Pd2BaGeAs [I4/mmm, tetragonal], Ge_As (q = 0) defect, 30-site supercell, all Δμ = 0 relative to the elemental phases by GGA-PBEsol → defect formation energy 0.43 eV
AlGa4Sb5 [Cm, monoclinic], Vac_Ga (q = 0) defect (site 3 of 4), 30-atom host supercell by r2SCAN meta-GGA → calculated gap between filled and empty levels 0.000 eV
Sn2CoFeCu [Pmma, orthorhombic] by HSE06 hybrid DFT (remark: doubtful) → volume 17.3 Å³ per atom
Hf2IrSi2 [C2/m], Bi substituting for Si, 1 in 12 by GGA-PBEsol → substitution energy 4.03 eV
Nb2VRu6Zn3 [Immm] by HSE06 hybrid DFT → energy of formation -0.40 eV per atom
Zr5C4(10-11) [R-3m, rhombohedral], film thickness 11.5 Å by HSE06 hybrid DFT → work function 3.24 eV
YPd7 [Fm-3m], neutral Y vacancy, 32-atom cell, Pd-rich by HSE06 hybrid DFT (remark: doubtful: it includes the strain energy of another functional's geometry) → defect formation energy 0.72 eV
NbTa2CN2 [P3m1, trigonal], Mo_Nb defect, site fraction 1/4 by MS0 → density of states within about 0.4 eV of the Fermi level 0.361 states/eV per atom